First-principles data

r²SCAN-D4//ωB97X-D3(BJ) gives the gas-phase ligand exchange Sc(Me-amd)Cp2 + SiH2Cl2 → ScCp2Cl + SiH2ClN(C(CH3)(NCH3))(CH3) (Me-amd: N,N'-dimethylacetamidinate) (remark: not checked against measurements) a reaction enthalpy at 298 K of -1.7 kJ/mol. PBE0-D3(BJ)//ωB97X-D3(BJ) predicts that the homogeneous gas-phase protolytic reaction between SiF4 and CH3CH2OH producing SiF3OCH2CH3 and HF has a reaction enthalpy at 298 K of 23.7 kJ/mol. ωB97M-V//ωB97X-D3(BJ) gives the insertion Ta(CH3)3Cl2(g) + GeH2(g) → Ta(GeH2CH3)(CH3)2Cl2(g) (remark: this method missed its lab check on transition metals' reaction enthalpies) a reaction enthalpy at 298 K of -160.0 kJ/mol, a Gibbs energy of reaction at 100 °C and 1 bar of -104.3 kJ/mol, a Gibbs energy of reaction at 200 °C and 1 bar of -89.2 kJ/mol, a Gibbs energy of reaction at 300 °C and 1 bar of -74.3 kJ/mol and a Gibbs energy of reaction at 400 °C and 1 bar of -59.4 kJ/mol. r²SCAN-D4//ωB97X-D3(BJ) gives gas-phase abstraction from Si(OCH3)4 by atomic bromine to form Si(OCH2)(OCH3)3 and HBr a reaction enthalpy at 298 K of 20.7 kJ/mol. PW6B95-D3(BJ)//ωB97X-D3(BJ) predicts that the gas-phase addition Mo((CH3)3CN)2(N(CH3)2)2 + SiH4 → MoH(SiH3NC(CH3)3)((CH3)3CN)(N(CH3)2)2 (remark: not checked against measurements) has a reaction enthalpy at 298 K of -7.3 kJ/mol. PW6B95-D3(BJ)//ωB97X-D3(BJ) predicts that the gas-phase abstraction Ti(N(CH3)2)2Cl2 + H → Ti(N(CH3)2)2Cl + HCl (remark: the same calculation in ωB97M-V missed its lab check on transition metals' reaction enthalpies) has a reaction enthalpy at 298 K of 1.5 kJ/mol. ωB97M-V//ωB97X-D3(BJ) gives the gas-phase protolysis Co(Me-amd)2 + HCl → Co(Me-amd)Cl + HMe-amd (HMe-amd: N,N'-dimethylacetamidine, Me-amd: N,N'-dimethylacetamidinate) (remark: this method missed its lab check on transition metals' reaction enthalpies) a reaction enthalpy at 298 K of -38.1 kJ/mol, a Gibbs energy of reaction at 100 °C and 1 bar of -57.1 kJ/mol, a Gibbs energy of reaction at 200 °C and 1 bar of -62.6 kJ/mol, a Gibbs energy of reaction at 300 °C and 1 bar of -68.2 kJ/mol and a Gibbs energy of reaction at 400 °C and 1 bar of -73.7 kJ/mol. ωB97M-V//ωB97X-D3(BJ) predicts that the gas-phase oxidative-addition pathway from RuCl4 + N2H4 to Ru(NH2)2Cl4 (remark: this method missed its lab check on transition metals' reaction enthalpies; a ground state's spin is unsure; spin-contaminated; a species has a lower, rearranged form; the path may end in a higher isomer of the product) has a reaction enthalpy at 298 K of 3.7 kJ/mol, a Gibbs energy of reaction at 100 °C and 1 bar of 58.8 kJ/mol, a Gibbs energy of reaction at 200 °C and 1 bar of 72.4 kJ/mol, a Gibbs energy of reaction at 300 °C and 1 bar of 85.4 kJ/mol and a Gibbs energy of reaction at 400 °C and 1 bar of 97.9 kJ/mol.